Computed values

We ran r2SCAN on Sr3Ru4Sn13 intermetallic (#223) and found that its density is 7.55 g/cm³, its energy above the lowest-energy combination of other phases is 40 meV per atom, its energy of cohesion is 3.97 eV per atom and its N(E_F) is 0.50 per eV per atom.

We ran r²SCAN+rVV10 on GaBH4 (#216) and found that its density is 2.19 g/cm³, its energy above the lowest-energy combination of other phases is 155 meV per atom and its energy of cohesion is 3.01 eV per atom.

We ran r2SCAN on Hf2N2Te (#194) and found that its density is 10.44 g/cm³, its energy of cohesion is 6.55 eV per atom and its N(E_F) is 0.07 per eV per atom.

We ran r²SCAN+rVV10 on (H3O)2(NO2)(NO3)3 (#1) and found that its density is 1.73 g/cm³, its energy above the lowest-energy combination of other phases is 28 meV per atom and its energy of cohesion is 3.61 eV per atom.

We ran r²SCAN+rVV10 on vanadium technetium antimonide (VTc2Sb) (#225) and found that its density is 10.23 g/cm³, its energy above the lowest-energy combination of other phases is 59 meV per atom, its energy of cohesion is 5.47 eV per atom and its N(E_F) is 0.31 per eV per atom.

When NdYBI2Br6 (P1) is calculated with r2SCAN, the density is 3.49 g/cm³ and the energy above the lowest-energy combination of other phases is 42 meV per atom.

We ran r²SCAN+rVV10 on Ba3MgCdAs2Se2 (#160) and found that its density is 5.11 g/cm³, its energy above the lowest-energy combination of other phases is 7 meV per atom and its energy of cohesion is 3.98 eV per atom.

We ran r2SCAN on HfTi2Sn3B2O9N2 (P312) and found that its density is 4.51 g/cm³, its energy above the lowest-energy combination of other phases is 65 meV per atom and its energy of cohesion is 6.16 eV per atom.

We ran r2SCAN on Pd3SnGeSb (#62) and found that its density is 9.27 g/cm³, its energy above the lowest-energy combination of other phases is 57 meV per atom, its energy of cohesion is 4.05 eV per atom and its N(E_F) is 0.33 per eV per atom.

When rock salt ZrO (#225) is calculated with r2SCAN, the density is 7.44 g/cm³, the energy of cohesion is 6.71 eV per atom and the N(E_F) is 0.447 per eV per atom.

When Sr4PdO5 (I4/m) (no spin) is calculated with r2SCAN, the density is 5.63 g/cm³, the energy of cohesion is 4.89 eV per atom and the N(E_F) is 1.097 per eV per atom.

We ran r2SCAN on BiVO5 (C2/c) and found that its density is 5.13 g/cm³, its energy above the lowest-energy combination of other phases is 203 meV per atom and its energy of cohesion is 4.64 eV per atom.